First-principles data

Formula, Space group, Functional, Shortest B nearest-neighbour distance [angstrom], Largest B–ligand distance in the first coordination shell [angstrom]
SrBiBS4, C2/m, r2SCAN meta-GGA, 1.797, 1.801
BaSrMgB2S6, Cm, r2SCAN meta-GGA, 1.799, 1.829
AlBN2, Cm, r²SCAN+rVV10, 1.496, 1.509